{"compound": "tetragonal ordered Al₀.₇₅In₀.₂₅", "space_group": "I4/mmm", "method": "PBEsol", "remark": "doubtful", "electronic density of states near the Fermi level (within about 0.4 eV) [states/eV per atom]": 0.449}
{"compound": "W3Mo2Ge4Si6", "space_group": "I4mm", "system": "As substituting for Ge (site 1 of 4), 25% As", "method": "PBE", "electronic density of states near the Fermi level (within about 0.4 eV) [states/eV per atom]": 0.263}
{"compound": "orthorhombic NiPtCo₂", "space_group": "Pmmm", "method": "PBEsol", "electronic density of states near the Fermi level (within about 0.4 eV) [states/eV per atom]": 1.150, "spin polarisation in the vicinity of the Fermi level [%]": -63.50, "arithmetic mean of the Voigt and Reuss shear moduli [GPa]": 121.4, "E_VRH [GPa]": 312.4, "highest spin magnetic moment among all atomic sites [μB]": 1.772, "Voigt-Reuss-Hill Poisson ratio ν_VRH": 0.287}
{"compound": "hexagonal dinickel germanide", "space_group": "P6₃/mmc", "system": "Ge-site Cd, 8.33% Cd", "method": "PBE", "electronic density of states near the Fermi level (within about 0.4 eV) [states/eV per atom]": 0.607}
{"compound": "trigonal ZrTi₂CN₂", "space_group": "P3m1", "method": "r2SCAN", "electronic density of states near the Fermi level (within about 0.4 eV) [states/eV per atom]": 0.353}
{"compound": "hexagonal SnPt₂Li", "space_group": "P6₃/mmc", "system": "Li-site Zn, 1 in 8", "method": "PBEsol", "electronic density of states near the Fermi level (within about 0.4 eV) [states/eV per atom]": 0.441}
{"compound": "marcasite iron ditelluride", "space_group": "Pnnm", "system": "Fe-site Co, 25% Co", "method": "LDA", "electronic density of states near the Fermi level (within about 0.4 eV) [states/eV per atom]": 0.579}
{"compound": "monoclinic Mo₂W₅Ta", "space_group": "Pm", "system": "W-site Fe (next to 2 Mo and 6 W), 1 in 20", "method": "PBEsol", "electronic density of states near the Fermi level (within about 0.4 eV) [states/eV per atom]": 0.508, "spin polarisation in the vicinity of the Fermi level [%]": 6.54, "highest spin magnetic moment among all atomic sites [μB]": 2.161}
{"compound": "tetragonal ZnPt₅P", "space_group": "P4/mmm", "system": "neutral Zn antisite on the Pt site (12-fold site), 28-atom cell", "method": "PBE", "electronic density of states near the Fermi level (within about 0.4 eV) [states/eV per atom]": 0.300}
{"compound": "hexagonal Al₃MgB₈", "space_group": "P6/mmm", "method": "PBEsol", "remark": "doubtful", "electronic density of states near the Fermi level (within about 0.4 eV) [states/eV per atom]": 0.115}
{"compound": "cubic Cd₃Pd", "space_group": "Pm-3m", "system": "neutral interstitial Cd, 32-atom cell", "method": "vdW-DF-cx", "electronic density of states near the Fermi level (within about 0.4 eV) [states/eV per atom]": 0.289}
{"compound": "tetragonal Ti₂HfN₃", "space_group": "I4/mmm", "method": "RPBE", "electronic density of states near the Fermi level (within about 0.4 eV) [states/eV per atom]": 0.393}
{"compound": "Fe3Sn", "space_group": "P63/mmc", "system": "Pb substituting for Sn, 16.7% Pb", "method": "PBEsol", "electronic density of states near the Fermi level (within about 0.4 eV) [states/eV per atom]": 0.737, "spin polarisation in the vicinity of the Fermi level [%]": -19.62, "net μ_spin per cell [μB]": 40.05, "highest spin magnetic moment among all atomic sites [μB]": 2.247}
{"compound": "hexagonal W₂NbCN₂", "space_group": "P-6m2", "system": "under -2.4% of biaxial strain in the (0001) plane (on the ordered crystal's own axes)", "method": "PBE", "electronic density of states near the Fermi level (within about 0.4 eV) [states/eV per atom]": 0.272}
{"compound": "trigonal ordered Hf₀.₅Zr₀.₅N", "space_group": "P-3m1", "system": "neutral N vacancy (next to 6 Zr), 32-atom cell", "method": "SCAN", "electronic density of states near the Fermi level (within about 0.4 eV) [states/eV per atom]": 0.272}
{"compound": "tetragonal Ni₂Pt₂GeSi₃", "space_group": "P4mm", "system": "under -2% of biaxial strain in the (001) plane", "method": "AM05", "electronic density of states near the Fermi level (within about 0.4 eV) [states/eV per atom]": 0.297}
{"compound": "SnGeSiC", "space_group": "Pmn21", "method": "r2SCAN", "electronic density of states near the Fermi level (within about 0.4 eV) [states/eV per atom]": 0.270, "mixing energy relative to Ge₂SiC and Sn₂SiC in the Pmn21 structure [meV per atom]": -24.32}
{"compound": "NbWSSe3", "space_group": "P3m1", "method": "LDA", "remark": "doubtful", "electronic density of states near the Fermi level (within about 0.4 eV) [states/eV per atom]": 0.407}
{"compound": "TiVSi4", "space_group": "P21/m", "method": "SCAN", "electronic density of states near the Fermi level (within about 0.4 eV) [states/eV per atom]": 0.435}
{"compound": "rock-salt HfC", "space_group": "Fm-3m", "system": "Zr substituting for Hf, 1 in 16", "method": "PBE", "electronic density of states near the Fermi level (within about 0.4 eV) [states/eV per atom]": 0.142}
{"compound": "rhombohedral SnSi₃CGe₃", "space_group": "R3m", "method": "GFN1-xTB (tight binding)", "electronic density of states near the Fermi level (within about 0.4 eV) [states/eV per atom]": 0.151}
{"compound": "hexagonal ordered Sn₁.₅Ge₀.₅C", "space_group": "P6₃mc", "system": "Sn-site Ga (next to 4 C), 5.56% Ga", "method": "r2SCAN", "electronic density of states near the Fermi level (within about 0.4 eV) [states/eV per atom]": 0.131}
{"compound": "orthorhombic ordered W₀.₅Mo₀.₅C", "space_group": "Pmm2", "method": "PBEsol", "electronic density of states near the Fermi level (within about 0.4 eV) [states/eV per atom]": 0.190}
{"compound": "HfTi3Si8", "space_group": "C222", "system": "Zr substituting for Ti (site 2 of 2), 1 in 6", "method": "r2SCAN", "electronic density of states near the Fermi level (within about 0.4 eV) [states/eV per atom]": 0.305}